Simulation summary

| compound | space group | case | method | remark | result |
|---|---|---|---|---|---|
| orthorhombic barium yttrium copper selenide (BaYCuSe3) | Cmcm | La_Ba | hybrid DFT (HSE06) | further charges may be stable | (1+/0) charge transition level above the VBM 1.74 eV; donor ionization energy (1+/0) 0.04 eV |
| orthorhombic bismuth indium sulfide (BiInS3) | Pnma | S_Bi | r2SCAN+rVV10 with HSE06 band edges | further charges may be stable | (1+/1−) charge transition level above the VBM 1.14 eV; (1+/1−) charge transition level below the CBM 1.04 eV |